{"formula": "amorphous HfAl2O5", "case": "Ru on Al's site, mean over sites", "xc": "DFT-HSE06", "remark": "this method missed its lab check; a learned potential made the glass", "vertical level above valence band (charge +3 to +2) [eV]": 1.54, "vertical level below conduction band (charge +3 to +2) [eV]": 4.18, "vertical level above valence band (charge +2 to +1) [eV]": 2.39, "vertical level below conduction band (charge +2 to +1) [eV]": 3.34, "vertical level above valence band (charge +1 to +2) [eV]": 0.35, "vertical level below conduction band (charge +1 to +2) [eV]": 5.38}